DFT results

* bare cubic TaN(100), distorted, intact adsorbed SiH2Cl2, coverage 0.65 per nm²: r2SCAN on r2SCAN+rVV10 geometries (remark: the thin slab distorts; the surface is metastable, as it has a lower form; at best metastable, as a reacted form is lower) work function with the adsorbate 3.51 eV
* clean (010) face of orthorhombic NiSi (Pnma, shortest axis b), reacted Ta(NMe2)5 (split into C8H24N4Ta (on Ni and Si) and C2H6N (on Ni and Si)), surface coverage 0.44 nm⁻²: r2SCAN on r2SCAN+rVV10 geometries (remark: the thin slab distorts; the surface is metastable, as it has a lower form; other products may be lower) work function with the adsorbate 3.33 eV
* pristine Co(0001), adsorbed product of the step GeH4 → GeH3* + H*, surface coverage 1.19 nm⁻²: r2SCAN on r2SCAN+rVV10 geometries (remark: the product may have lower forms) work function with the adsorbate 4.47 eV
* pristine Cu(111), intact adsorbed As(NMe2)3, surface coverage 1.14 nm⁻²: r2SCAN on r2SCAN+rVV10 geometries work function with the adsorbate 3.12 eV
* clean TiN(100), adsorbed product of the step W(NtBu)2(NMe2)2 → W(NtBu)2(NMe2)* + NMe2*, surface coverage 0.86 nm⁻²: r2SCAN on r2SCAN+rVV10 geometries (remark: the product may have lower forms) work function with the adsorbate 2.80 eV